[r²SCAN with HSE06 band edges] Sr₃Ga₂O₆ (I4/mmm), interstitial H atom, in the growth that favours it most: formation energy with the Fermi level at midgap = 0.57 eV